First-principles data

When C2Si2SnTi (space group P3m1) is calculated with DFT (PBE), the net magnetic moment is 0.05 μB per atom.
When CoPtPdNi (space group P4mm) is calculated with SCAN (remark: doubtful: it includes the strain energy of another functional's geometry), the formation energy is -0.10 eV per atom.
We ran mBJ on GeO8Si2Sn (space group P-1) and found that its hole mass (harmonic mean over directions) is 1.647 m_e.
When S4VW (space group P-6m2) is calculated with PBE+D3(BJ), the density is 5.933 g/cm³, the mean distance to the nearest neighbour is 2.374 Å, the lattice constant a is 3.146 Å, the lattice constant c is 11.85 Å and the mean distance from the W site to its 6 nearest neighbours is 2.404 Å.